compound; system; functional; remark; result
bare Si(111), with adatoms and rest atoms (2×2); "surface Si atom (bonded to 3 Si; 0.7 Å below the surface's top heavy atom; one of 3 alike)"; r2SCAN ΔSCF on r2SCAN+rVV10 geometries; the real surface's full reconstruction is left out; "Si 2p3/2 photoelectron peak position on a vacuum-referenced binding-energy scale calibrated with one experimental line 103.16 eV; silicon 2p3/2 core-electron binding energy shift (ΔCEBE) from the same level in the substrate -0.92 eV; Si 2p3/2 CLS in the initial-state approximation, relative to the substrate peak -0.95 eV; final-state relaxation term in BE(Si 2p3/2) − BE(substrate Si 2p3/2) 0.03 eV"
uncovered (111) face of CoSi2 with a terminal silicon–cobalt–silicon trilayer; "surface Si atom (bonded to 4 Co and 2 Si, and to Zr of the adsorbate; 1.5 Å below the adsorbate-free surface's top heavy atom) beside reacted ZrCl4 (split into Cl3Zr (on Co and Si) and Cl (on Co and Si)), coverage 0.91 per nm²"; RPBE ΔSCF on r2SCAN+rVV10 geometries; "its lab check passed, but had no case like this; other products may be lower"; "Si 2p3/2 XPS peak position on a Fermi-referenced binding-energy scale calibrated with one measured line 99.45 eV; silicon 2p3/2 core-electron binding energy shift (ΔCEBE) from the same level in the substrate -0.05 eV"
amorphous SiO2 with 4.1 Si-CH3 per nm²; "surface Si atom (bonded to 3 O, and to F of the adsorbate; 1.3 Å below the adsorbate-free surface's top heavy atom) beside reacted ClF3 (split into ClF (with no bond to the surface), CH3F (with CH3 from the slab, with no bond to the surface) and F (on Si)), coverage 0.69 per nm²"; r2SCAN ΔSCF on r2SCAN+rVV10 geometries; "its lab check passed, but had no case like this; one small patch, and a learned potential made the glass; other products may be lower"; "EB(Si 2p3/2) (adsorbate-free surface E_vac = 0, calibrated to one experimental line) 108.63 eV; silicon 2p3/2 core-electron binding energy shift (ΔCEBE) from the same level in the substrate 0.54 eV; Si 2p3/2 CLS in the initial-state approximation, relative to the substrate peak 0.21 eV; final-state relaxation term in BE(Si 2p3/2) − BE(substrate Si 2p3/2) 0.33 eV"
clean NiSi(010) surface (indexed in Pnma with b as the shortest axis); "surface Si atom (bonded to 4 Ni and Si, and to Cl of the adsorbate; 0.1 Å above the adsorbate-free surface's top heavy atom) beside reacted HCl (split into Cl (on Si) and H (on Si)), coverage 0.89 per nm²"; r2SCAN ΔSCF on r2SCAN+rVV10 geometries; "its lab check passed, but had no case like this; the thin slab distorts; the surface is metastable, as it has a lower form; other products may be lower"; "Si 2p3/2 XPS peak position on a Fermi-referenced binding-energy scale calibrated with one measured line 99.84 eV; silicon 2p3/2 core-electron binding energy shift (ΔCEBE) from the same level in the substrate 0.27 eV; Si 2p3/2 CLS in the initial-state approximation, relative to the substrate peak 0.18 eV; final-state relaxation term in BE(Si 2p3/2) − BE(substrate Si 2p3/2) 0.09 eV"
β-Si3N4(0001) (6.0 NH2/nm², 6.0 NH/nm²); Si atom (bonded to 3 Cl and Si) of intact adsorbed Si2Cl6, coverage 0.67 per nm²; PBEsol ΔSCF on r2SCAN+rVV10 geometries; its lab check passed, but had no case like this; "EB(Si 2p3/2) (adsorbate-free surface E_vac = 0, calibrated to one experimental line) 106.53 eV; silicon 2p3/2 core-electron binding energy shift (ΔCEBE) from the same level in the substrate 1.98 eV"